Calculated properties

1. amorphous GaZnO_x (Ga/Zn = 1/5), Zn atom (bonded to 4 O; 3.09 Å from the defect) at interstitial H (charge -1; as a hydroxyl; nearest metals Zn at 2.3 Å, Zn at 2.4 Å, Zn at 2.6 Å, Ga at 2.6 Å and Zn at 2.6 Å): r²SCAN (remark: not checked against measurements; a learned potential made the glass; metals trap two of the electrons, and in HSE06 such forms are almost never as stable as charge +1; includes a lasting rearrangement of the glass; without the cell's charged background, about 0.2 eV higher per unit of positive charge; with the core hole its sign may differ) Zn 1s XPS binding energy shift (initial-state approximation) referenced to the mean of all Zn sites in the defect-free film -0.10 eV, initial-state zinc 1s core-electron binding energy minus that of the same atom without the defect -0.08 eV
2. decomposition of surface-bound Rh(CH2CHCH2)3 to surface-bound Rh(CH2CHCH2)2(CH2CHCH) and H on Rh(211) already carrying 11.2 H adatoms per nm², surface cell area 1.78 nm²: rev-vdW-DF2 (remark: this method missed its lab check on clean surfaces' barriers; any barrier to entering the layer is left out; only an estimate, as no saddle converged) saddle-point energy with respect to the gaseous reactant -2.26 eV
3. pristine ZrN(100), ordered monolayer of the thiol C10H5F17S (R-SH → RS* + ½ H2, R = 1H,1H,2H,2H-perfluorodecyl), molecules packed at 2.73 per nm², 2 to a cell: rev-vdW-DF2 number of gauche dihedrals in the tail chains 1 per cell, mean molecule–substrate bond count 2.5 per molecule, mean bond length between adsorbate S and surface Zr 2.77 Å, bond distance between the adsorbate F and the surface Zr 2.43 Å
4. beta-Ga2O3 (space group C2/m), Al_{Ga}-Ca_{Ga} associate, charge -1, on the Ga site with 6 O at 1.94 to 2.07 Å, atom: Al with 6 O at 1.82 to 2.00 Å, part of the defect: PBEsol ΔSCF on r²SCAN geometries (remark: such values missed their lab check, which had only other elements) Al 2p binding energy minus that of aluminum substituting for gallium in charge state 0 -0.53 eV
5. reaction SiH4* → SiH3* + H* on Si-terminated IrSi(011) (axes b < a < c) precovered with 4.4 PF3 per nm², surface cell area 1.57 nm²: r²SCAN+rVV10//rev-vdW-DF2 (remark: the same calculation in rev-vdW-DF2 missed its lab check on clean surfaces' barriers; an adsorbed state may be short-lived; the saddle is mainly another motion than the bond's breaking) reverse activation barrier from the separately adsorbed products 1.05 eV
6. reaction [Pt(H2O)4]²⁺(aq) + I⁻(aq) ⇌ [PtI(H2O)3]⁺(aq) + H2O: PBE0-D3(BJ)/SMD//B3LYP-D4 with 12 explicit outer waters (remark: the same calculation in ωB97M-V/SMD missed its lab check; the method's mean absolute error on like measurements is 3.3 log units) decadic logarithm of the complexation constant at 25 °C 7.9
7. W_4/m-HfO2(-111) with 2.3 terminal OH/nm² and 2.3 bridging OH/nm², unreacted adsorbed state: rev-vdW-DF2 (remark: the same calculation in r2SCAN+rVV10 missed its lab check; rests on an intact structure that is metastable against reacting with the surface) heaped or upright form energy, taken relative to the flat-lying form 0.03 eV
8. Si2H6* dissociation into SiH3SiH2* and H* on Si-terminated TaSi2(10-12) with 9.2 preadsorbed Cl atoms per nm², surface cell area 1.53 nm²: optB88-vdW//rev-vdW-DF2 (remark: the same calculation in rev-vdW-DF2 missed its lab check on clean surfaces' barriers; the layer has a lower arrangement that the search missed; the surface itself rearranges; counts from the reactant's rearranged layer; the top may be too high, as its layer is in a higher form than the reactant's; may include a further rebuilding of the surface; the layer is metastable; no saddle was found on the path) energy of the highest point on the proposed path relative to the gas-phase reactant 1.46 eV
9. monoclinic ZrO2 (space group P21/c), C on O's site, on the O site with 4 Zr neighbours at a mean 2.21 Å, net spin 0 μB at charge 0 and 1 μB at charge -1, in a metastable form at charge 0: HSE (remark: one charge is never the lowest (negative U); a lower electronic state was found; one vibration describes it poorly; such values missed their lab check) Huang–Rhys factor in charge state 0, starting from the geometry of charge state -1 31, effective vibrational energy ħΩ of the charge 0 state along the 0/-1 configuration coordinate 50 meV, effective vibrational energy ħΩ of the charge -1 state along the 0/-1 configuration coordinate 38 meV
10. TiSi (space group Pnma), interstitial V: r²SCAN Bader charge on V 0.14 e, V magnetic moment 0 μB, relaxation volume 18.8 Å³, closest V-Ti contact 1.87 Å, closest V-Si contact 2.21 Å
11. the reaction Ir(CH2CHCH2)(CO)3* → Ir(CO)3* + CH2CHCH2* on Ir(111) precovered with 3.1 CH2CHCH2 per nm², 1.61 nm² cell: optB88-vdW//rev-vdW-DF2 (remark: the same calculation in rev-vdW-DF2 missed its lab check on clean surfaces' barriers; the barrier may be far too high, as the path may not begin at the reactant's lowest pose) saddle-point energy with respect to the gaseous reactant -2.21 eV
12. I adatom on Ru(0001) precovered with 2.9 PF3 per nm², surface cell area 1.02 nm²: r²SCAN+rVV10//rev-vdW-DF2 (remark: the same calculation in rev-vdW-DF2 missed its lab check on clean surfaces) energy of adsorption (negative = exothermic) -3.88 eV, adsorption energy penalty vs. the clean surface (positive = weaker binding) 0.03 eV
13. H interstitial near the interfaces of a ZrO2/SiO2/Si(001) gate stack, 2.7 Å into the amorphous SiO2 from interface 3, the second interface of SiO2 with ZrO2, bonded to 1 O at charge +1, bonded to 1 Si at charge -1, Fermi level at the VBM of Si, against H2 molecules: r²SCAN (remark: one site in one model; not converged with the cell's size; not checked against measurements) ΔHf (q = -1) 0.52 eV
14. BCl3 on GaAs(110) with every top Ga capped by one OH and every top As capped by one H, undissociated, 0.74 molecules/nm²: r²SCAN+rVV10 (remark: the surface is metastable, as it has a lower form; at best metastable, as a reacted form is lower in r2SCAN+rVV10) shortest B(adsorbate)-O(surface) bond length 1.47 Å, d_min(H···Cl) for O-H···Cl hydrogen bonds donated by the surface 2.43 Å, largest B-Cl bond length change upon adsorption 0.134 Å
15. cubic BN (space group F-43m), lattice N atom given an initial recoil energy, struck atom coordinated to 4 B, 184 atoms per cell, 0 K, momentum transfer along [1 0.08 0.09], 55° off the direction to a bonded atom, N lying 3.6 Å downrange at a lateral offset of 0.5 Å: r²SCAN molecular dynamics peak kinetic energy of any non-PKA atom (11.9 eV recoil) 1.0 eV, peak kinetic energy of any non-PKA atom (17.2 eV recoil) 1.1 eV, peak kinetic energy of any non-PKA atom (20.6 eV recoil) 2.7 eV, peak kinetic energy of any non-PKA atom (24.8 eV recoil) 1.8 eV, peak kinetic energy of any non-PKA atom (27.1 eV recoil) 1.7 eV, peak kinetic energy of any non-PKA atom (29.7 eV recoil) 1.5 eV
16. regular O atom near the interface of amorphous SiO2 on rutile SnO2(101), 3.7 Å into the amorphous SiO2 from interface 1, total charge +1, reaction: O-H → H on another O, sought towards the channel's middle: r²SCAN (remark: one path at one site in one model; a higher saddle may be missing; not checked against measurements) ETS − EFS 1.19 eV
17. short-circuited TiN(111)/Pca2_1-Hf0.5Zr0.5O2(001)/TiN(111) heterostructure with each electrode terminated by its Ti plane, 8 cation planes thick, ordered alloy, rock-salt TiN strained to fit the film, single domain, polarization counted from cubic fluorite, with Ga in place of all the outermost cations and 1/2 O removed for each outermost cation at its top interface, polarized toward the top interface, planes counted from the interface that the polarization points away from: r²SCAN+rVV10 (remark: not checked against measurements; an interface reacted) DOS at the Fermi level in cation layer 1 0.22 per eV per cation, DOS at the Fermi level in cation layer 2 0.0099 per eV per cation, DOS at the Fermi level in cation layer 3 0.0011 per eV per cation, DOS at the Fermi level in cation layer 4 9.3e-05 per eV per cation, DOS at the Fermi level in cation layer 5 0.00011 per eV per cation, DOS at the Fermi level in cation layer 6 0.0013 per eV per cation
18. amorphous GaZnO_x (Ga/Zn = 2/1), Ga atom (bonded to 4 O; 3.54 Å from the defect) at an O vacancy with one H 3.4 Å away (charge +1; as H on metal; the missing O was bonded to 2 Ga and 1 Zn; the metals nearest to the vacant site are Ga at 1.7 Å, Ga at 2.0 Å, Zn at 2.1 Å, Ga at 3.3 Å and Zn at 3.4 Å): r²SCAN (remark: such values missed their lab check; a learned potential made the glass) ⁷¹Ga NMR quadrupolar coupling parameter C_Q -20.9 MHz, asymmetry parameter η of the electric field gradient tensor 0.68
19. N_O in amorphous Ga-Zn oxide (Ga:Zn = 1:2), O site originally coordinated by two Ga at 1.86 and 1.88 Å and one Zn at 1.96 Å: DD-PBE0 (remark: a learned potential made the glass; not checked against measurements, and a related check on crystals missed; a single hole may be bound too weakly; one site in one model) (+/0) thermodynamic transition level below the conduction band edge 2.18 eV, (0/−) thermodynamic transition level below the conduction band edge 1.69 eV, (+/0) thermodynamic transition level above the valence band edge 1.80 eV, (0/−) thermodynamic transition level above the valence band edge 2.29 eV
20. (111) surface of platinum with 25% of its fcc hollows occupied by oxygen in a 2×2 superstructure, surface O atom (bonded to H and 2 Pt; 0.5 Å above the adsorbate-free surface's top heavy atom) beside the adsorbed product of the step RuCp2 → C10H9Ru* + H* (RuCp2 dissociates at a C-H bond of a ring), surface coverage 0.94 nm⁻²: r²SCAN+rVV10 (remark: the program warned about the relaxation's electronic state; the product may have lower forms) bond length d(O-H) 0.97 Å, shortest O-Pt bond distance 2.14 Å, longest O–Pt bond 2.23 Å
21. clean NiSi(010) slab (Miller indices referred to the Pnma cell with b shortest), I atom (bonded to Si of the surface) of reacted HfI4 (split into HfI2 (on Ni and Si), I (on Ni) and I (on Si)), surface coverage 0.89 nm⁻²: r²SCAN on r²SCAN+rVV10 geometries (remark: the thin slab distorts; the surface is metastable, as it has a lower form; other products may be lower) Bader atomic charge q(I) in the electronic ground state -0.43 e, I Bader charge (core-hole state, incl. hole charge) 0.01 e, Bader electron gain ΔN of the adsorbate in response to core ionization (overestimates the transferred charge) 0.68
22. cubic Y2O3 (space group Ia-3), Ca_{Y}-N_{O} associate, charge +1, C1 symmetry, local vibrational mode: the only one, mainly a stretch of O-N: PBEsol at r²SCAN's lattice (remark: its lab check passed, but had no case like this) harmonic frequency 1008 cm-1
23. wurtzite AlN (space group P63mc), B on Al's site next to interstitial N, charge 0, spin 1/2, about Cs symmetry, nucleus: N with 1 B at 1.64 Å and 3 Al at 1.91 to 1.95 Å, 2.59 Å from the atom with the most spin, mean of 2 alike: r²SCAN on HSE06 geometries (remark: in a test radical the isotropic part was over 25% off the all-electron value) isotropic ¹⁴N hfcc 7.37 MHz, axial part b of the ¹⁴N hyperfine interaction (A∥ = a_iso + 2b) 1.52 MHz
24. Si0.5Ge0.5(100)-(2×1):H (one H per dimer atom), etch step (*Ge)(*Si)(*SiH)GeH + HF(g) → (*Ge)(*Si)GeHF + *SiH2 (HF breaking the Ge-Si dimer bond), Ge with H at 1.54 Å, Si at 2.40 and 2.46 Å and Ge at 2.44 Å in the initial state, 2.46 Å bond ruptured, 1.22 nm² per cell: transition-state theory on HSE06-D3(BJ)//r²SCAN+rVV10 with a ωB97M-V cluster correction (remark: r2SCAN+rVV10 missed its lab check on barriers; one random arrangement of the alloy) common logarithm of the rate in s⁻¹ per empty site for crossing the barrier from the gas at 1 Torr and 25 °C -21.6, common logarithm of the rate in s⁻¹ per empty site for crossing the barrier from the gas at 1 Torr and 250 °C -10.8, common logarithm of the rate in s⁻¹ per empty site for crossing the barrier from the gas at 1 Torr and 600 °C -5.0, log₁₀[k(25 °C)/s⁻¹] for reaction from the adsorbed complex -15.4, log₁₀[k(250 °C)/s⁻¹] for reaction from the adsorbed complex -3.4
25. OH-terminated amorphous InGaZnO4 (6.9 OH nm⁻²), band of the O-H stretch of OH bonded to Ga and In (mixed with the O-H stretch of OH bonded to two Zn; one mode per cell) at the reacting site after the step O-H* + O-SiH3* → (O)2SiH2* + H2 (earlier: SiH3(NiPr2) binds at O-H and loses NiPr2 as HNiPr2), cell area 1.2 nm²: r²SCAN+rVV10 (remark: not checked against measurements; one small patch, and a learned potential made the glass; the product may have lower forms) infrared intensity per cell for polarization perpendicular to the surface 1.3 km/mol
26. gas-phase reaction W(SiMe3)F5 → WF5 + SiMe3: a collision-limit estimate on ωB97M-V//PBE0-D3(BJ) (remark: not checked against measurements) log10(k∞,max/s⁻¹) at 200 °C -1.2
27. amorphous InZnO_x (In/Zn = 1/1), O atom (neighbours In at 2.06 Å (which has 5 O), In at 2.08 Å (5 O), In at 2.36 Å (6 O), In at 2.51 Å (6 O)), sample 5, generated by quenching, no defect introduced, smeared by 1 eV, energy axis anchored to the peak position measured for ZnO: r²SCAN with half a core hole (remark: not checked against measurements; a learned potential made the glass) O K-edge XAS peak cross-section (1st of 3 peaks) 1.20 Mb, absolute height of the 2nd of 3 peaks in the oxygen K-edge absorption spectrum 0.77 Mb, O K-edge absorption cross section at the 3rd of 3 peaks 0.90 Mb
28. splitting of chemisorbed C2H4 into adsorbed CH2CH and a hydrogen adatom on Al-terminated Ni2Al3(10-11): rev-vdW-DF2 (remark: this method missed its lab check) reaction barrier measured from the adsorbed reactant 1.35 eV, saddle-point energy with respect to the gaseous reactant -0.30 eV
29. V_C near the SiO2/4H-SiC(1-100) interface, 4-fold Si-coordinated site in 4H-SiC, 3.8 Å away from interface 2: HSE (remark: one site in one model; this method missed its lab check) Franck–Condon level for +2 → +1 above the valence band top of 4H-SiC 1.89 eV, reorganization energy in the final charge state, q = +2 → +1 0.49 eV, Franck–Condon level for +1 → +2 above the valence band top of 4H-SiC 0.79 eV, reorganization energy in the final charge state, q = +1 → +2 0.61 eV, total mass-weighted displacement, +2/+1 1.9 amu^½ Å
30. amorphous InZnO_x (In/Zn = 1/2), O atom (bonded to 4 In; 3.31 Å from the defect) at an O vacancy holding one H (charge +1; as H on metal; the missing O was bonded to 1 In and 3 Zn; nearest metals Zn at 1.7 Å, In at 1.9 Å, Zn at 2.2 Å, Zn at 2.7 Å and In at 3.3 Å): HSE06 on r²SCAN geometries (remark: such values missed their lab check; a learned potential made the glass) oxygen-17 quadrupolar coupling C_Q -2.95 MHz
31. the reaction 1/2 [Cu(Me-amd)]2(g) + 7/6 [AlI3]2(g) + 7/2 H2(g) → CuAl2(s) + 1/3 AlH2(Me-amd)(g) + 2/3 CH3CHNCH3(g) + 2/3 HCN(g) + 7 HI(g), Me-amd: N,N'-dimethylacetamidinate: ωB97M-V with measured sublimation enthalpies and rev-vdW-DF2's formation energy of the solid (remark: this method missed its lab check) heat of reaction at 298 K (ΔH) 7.59 eV
32. tetragonal P4mm PbTiO3(001) ferroelectric capacitor with Cu(001) electrodes under short-circuit boundary conditions, film thickness 17 cation layers, ending in TiO2, Cu (fcc) electrodes matched to the film's in-plane lattice, ideal abrupt monodomain model: spin-polarized r²SCAN+rVV10 on geometries relaxed without spin (remark: the same calculation in HSE06 missed its lab check; the electrode is strained by up to 8.7%; carriers spilled into the film in r2SCAN+rVV10, so barriers and fields reflect a pinned band edge, not the interface) conduction-band offset from the electrode Fermi level (P away from the interface) 0.55 eV, electron Schottky barrier height with polarization pointing toward the interface -0.45 eV, hole barrier height for polarization directed away from the interface 1.41 eV, hole Schottky barrier height with polarization pointing toward the interface 2.41 eV